We ran PBEsol on a neutral Ba interstitial in Ba4NiSbO8 (Cmmm) (28-atom cell) and found that its total magnetic moment per cell is 4 Bohr magnetons and its maximum atom-resolved spin moment is 1.498 Bohr magnetons.
When B_Si (site 1 of 2) in two-layer pseudowollastonite (calcium metasilicate) (1 out of 6) is calculated with DD-r2SCANH, the calculated highest occupied to lowest unoccupied eigenvalue gap is 4.910 eV, the total magnetic moment per cell is 1 Bohr magnetons and the maximum atom-resolved spin moment is 0.448 Bohr magnetons.
When NdCo2B2 (No. 139) is calculated with rMS-RPBEl (remark: doubtful: it includes the strain energy of another functional's geometry), the formation energy from the elements is -0.44 eV atom⁻¹.
When the (100) surface of MgLa2Co2 (C2/m) (8.7 Å film) is calculated with PBEsol, the workfunction is 2.95 eV.
When Nb_Ti in Tl3TiOF5 (No. 1) (1 out of 4) is calculated with r2SCAN (remark: doubtful: two programs disagree under PBEsol), the maximum atom-resolved spin moment is 0.486 Bohr magnetons.
When a nanosheet of Mo2S3Se (No. 26) (2-layer slab) is calculated with r2SCAN+D3(BJ)-ATM, the calculated minimum direct band gap is 1.350 eV.
We ran HSEsol on the (11-20) surface of Ba3Sr (No. 187) (6.4-Å-thick slab) and found that its calculated band gap is 0.00 eV.
We ran HSE06 on W substituting for Ti (site 3 of 3) in Ti5CrN6 (C2/m) (1 in 15) (remark: not the ground state) and found that its density of states within about 0.4 eV of the Fermi energy is 0.269 states/eV per atom, its spin polarization near the Fermi level is -15.56 %, its total magnetic moment per cell is 7.4 Bohr magnetons and its maximum atom-resolved spin moment is 2.421 Bohr magnetons.